Calculated properties

We ran BLYP on Ca3MgOF6 (space group Pmn2_1) (remark: doubtful: it includes the strain energy of another functional's geometry) and found that its energy of formation is -3.7 eV/atom.